formula, space group, theory, result, experimental value
BiSb2Te, "P-3m1, #164", r2SCAN meta-GGA, mass density 7.32 g/cm³; energy relative to competing phases 105 meV/atom; cohesive energy Ec 2.42 eV/atom; electronic density of states at the Fermi level N(EF) 0.50 per eV per atom, -
CdGeN2, "Pca2_1, #29", r2SCAN meta-GGA, mass density 6.76 g/cm³; energy relative to competing phases 6 meV/atom; cohesive energy Ec 3.73 eV/atom, -
KO2PdRb, "Imm2, #44", r2SCAN meta-GGA, mass density 5.12 g/cm³; energy relative to competing phases 8 meV/atom; cohesive energy Ec 3.42 eV/atom, -
OsPdV6, "Pm-3, #200", r2SCAN meta-GGA, mass density 9.24 g/cm³; energy relative to competing phases 26 meV/atom; cohesive energy Ec 5.30 eV/atom; electronic density of states at the Fermi level N(EF) 0.60 per eV per atom, -
Bi2S4Sr, "Pnma, #62", r2SCAN+rVV10, mass density 5.85 g/cm³; energy relative to competing phases 1 meV/atom; cohesive energy Ec 3.81 eV/atom, -
AlB2, "P6/mmm, #191", GGA-PBEsol, mass density 3.18 g/cm³; electronic density of states at the Fermi level N(EF) 0.12 per eV per atom, density = 3.16 g/cm³
Ruddlesden-Popper MnO4Sr2, -, r2SCAN+U, mass density 5.45 g/cm³, -
Ag2CdS4Ti, "I-4, #82", r2SCAN+rVV10, mass density 4.56 g/cm³; energy relative to competing phases 40 meV/atom; cohesive energy Ec 3.88 eV/atom, -